Calculated properties

Within r2SCAN, Zr2SiN3 in P-3m1 is found to have a formation energy from the elements of -1.15 eV atom⁻¹. Within LDA, GeBi2STe3 in R3m is found to have a formation energy from the elements of -0.19 eV atom⁻¹. fluorite TiO2 in Fm-3m was studied in PBE, where its formation energy from the elements equals -2.75 eV atom⁻¹. In the lab, TiO2 (phase not stated) shows a formation enthalpy of -944.7 kJ/mol (298 K). Within SevenNet-l3i5 (machine-learned potential), CdSnO2 (cadmium tin oxide) in P4mm (remark: doubtful: it includes the strain energy of another functional's geometry) is found to have a formation energy from the elements of -0.99 eV atom⁻¹. Within PBEsol, CdZn4S5 in I-4m2 is found to have a formation energy from the elements of -0.77 eV atom⁻¹. Within AM05, Ba2ZrSnO6 (barium zirconium tin oxide) in P4/mmm is found to have a formation energy from the elements of -2.85 eV atom⁻¹. Within PBE, KScSn2O6 (potassium scandium tin oxide) in Amm2 is found to have a formation energy from the elements of -1.93 eV atom⁻¹. Within LDA, Zr4CN in P2/c is found to have a formation energy from the elements of -1.16 eV atom⁻¹.